Computed values

1. ZrCrFe (Amm2): PBE volume 14.6 Å³ per atom
2. neodymium oxyselenide (P-3m1, No. 164): r²SCAN+D3(BJ) formation enthalpy -3.38 eV/atom
3. ordered PbI$_{0.25}$Cl$_{1.75}$ (Pm, No. 6): LDA formation enthalpy -1.28 eV/atom
4. ordered KCl$_{0.75}$Br$_{0.25}$ (Pmmm, No. 47), (010) plane strained biaxially by +2.4%: LDA directionally averaged hole effective mass (harmonic mean) 0.959 m_e, total energy per atom referenced to zero strain 3.940 meV atom⁻¹, average in-plane stress (tensile positive) 1.038 GPa
5. Sn$_{2}$V$_{2}$S$_{7}$Se (Cm, No. 8), ISPIN = 1: PBE unit-cell parameter a 12.35 Å, lattice parameter b 7.801 Å, length of lattice vector c 6.703 Å, crystallographic density D$_{x}$ 3.896 g cm⁻³, average nearest-neighbor distance 2.373 Å
6. Sc3Zn2CdGa3O12 (Cm), -3% uniaxial strain along [010]: PBEsol theoretical electronic band gap 2.08 eV
7. KLiNb2O6 (R3m): HSE06 theoretical E$_{g}$^dir 3.432 eV
8. Ge3Pb5O8 (Imm2): r2SCAN effective mass of electrons 0.36 m_e
9. spinel mercury chromium sulfide: r2SCAN largest local spin magnetic moment μ$_{spin}$ 3.031 μ_B; vs lab value: ordered moment = 2.71 μB (for Cr, 4.2 K)
10. Mo$_{4}$S$_{5}$SeTe$_{2}$ (Cm, No. 8), under biaxial strain of +1.5% in the (100) plane, other dimensions fixed: SCAN theoretical E$_{g}$^dir 0.562 eV
11. ordered Si$_{0.5}$Ge$_{0.5}$ (Imm2, No. 44): rSCAN volume 21.4 Å³ per atom
12. Ga$_{2}$InB$_{2}$As$_{5}$ (I-4m2, No. 119): PBE+D3(BJ) formation enthalpy 0.07 eV/atom